{"formula": "orthorhombic La₃TaO₇ (100)/tetragonal Sr₂ZnN₂ (001)", "xc": "r2SCAN+rVV10", "ideal work of separation (W_sep) [J/m²]": 1.12, "shortest interatomic distance across the interface [Å]": 2.44, "interface dipole (ID) [eV]": -0.47}
{"formula": "tetragonal LaOBr (001)/cubic Si (100)", "xc": "r2SCAN+rVV10", "ideal work of separation (W_sep) [J/m²]": 0.52, "shortest interatomic distance across the interface [Å]": 2.57, "interface dipole (ID) [eV]": -0.50}
{"formula": "Mg (0001)/rhenium diboride-structured ReB₂ (101̄0) stack", "xc": "r2SCAN+rVV10", "separation work [J/m²]": 3.15, "work of adhesion Wad (at most 2γ_metal) [J/m²]": 1.33, "wetting angle θ [degrees]": 0, "interfacial separation [Å]": 1.97}
{"formula": "Re (0001)/sinoite-structured Si₂N₂O (010) stack", "xc": "r2SCAN+rVV10", "interfacial separation [Å]": 1.88}
{"formula": "I-42d CdSiAs2(110) on I-42d AgGaSe2(110)", "xc": "r2SCAN+rVV10", "remark": "not checked against measurements", "valence band offset Ev(CdSiAs₂) − Ev(AgGaSe₂) [eV]": 0.29, "conduction band offset Ec(CdSiAs₂) − Ec(AgGaSe₂) [eV]": 0.59}
{"formula": "Si₀.₂₈₁₂₅Ge₀.₆₅₆₂₅Sn₀.₀₆₂₅/Ge₀.₉₀₆₂₅Sn₀.₀₉₃₇₅ heterostructure on a (001) Ge substrate", "xc": "HSE06 with spin–orbit coupling", "conduction band offset Ec(Ge₀.₉₀₆₂₅Sn₀.₀₉₃₇₅) − Ec(Si₀.₂₈₁₂₅Ge₀.₆₅₆₂₅Sn₀.₀₆₂₅) [eV]": -0.038, "valence band offset Ev(Si₀.₂₈₁₂₅Ge₀.₆₅₆₂₅Sn₀.₀₆₂₅) − Ev(Ge₀.₉₀₆₂₅Sn₀.₀₉₃₇₅) [eV]": -0.338, "theoretical Eg(Si₀.₂₈₁₂₅Ge₀.₆₅₆₂₅Sn₀.₀₆₂₅) [eV]": 0.835, "theoretical Eg(Ge₀.₉₀₆₂₅Sn₀.₀₉₃₇₅) [eV]": 0.459}
{"formula": "orthorhombic GeS (100)/hexagonal SrCuAs (0001) interface", "xc": "r2SCAN+rVV10 with HSE06 band edges", "valence band offset Ev(GeS) − Ev(SrCuAs) [eV]": -1.59, "conduction band offset Ec(GeS) − Ec(SrCuAs) [eV]": -0.42}
{"formula": "bilayer with MoSTe on top of Mo₀.₇₅W₀.₂₅S₂", "xc": "HSE06 with r2SCAN's spin-orbit shift", "theoretical Eg(Mo₀.₇₅W₀.₂₅S₂) [eV]": 2.064, "theoretical Eg(MoSTe) [eV]": 1.490}
{"formula": "PtSe₂ monolayer/VSe₂ interface", "xc": "r2SCAN+rVV10 with HSE06 band edges", "remark": "this method failed a lab check: a barrier's change between two contacts, against spectra", "electron barrier height [eV]": 0.991, "hole barrier height [eV]": 0.75}
{"formula": "P63mc GaN(10-10) on R-3m NaRhO2(0001)", "xc": "r2SCAN+rVV10", "ideal work of separation (W_sep) [J/m²]": 1.10, "shortest interatomic distance across the interface [Å]": 2.52, "interface dipole (ID) [eV]": 1.68}
{"formula": "3C-Ag (110)/C54 RuAl₂ (001)", "xc": "r2SCAN+rVV10", "remark": "this method failed a lab check: work of separation", "ideal work of separation (W_sep) [J/m²]": 2.28}
{"formula": "GaSe (0001) (P6₃/mmc)/trigonal HfS₂ (0001)", "xc": "r2SCAN+rVV10", "ideal work of separation (W_sep) [J/m²]": 0.29, "shortest interatomic distance across the interface [Å]": 3.71, "interface dipole (ID) [eV]": -0.03}